Computed values

## tetragonal CoB2O4 (cobalt metaborate) (I-4)
r2SCAN+U results
crystal density: 4.09 g/cm3
formation energy with respect to competing phases: 49 meV atom⁻¹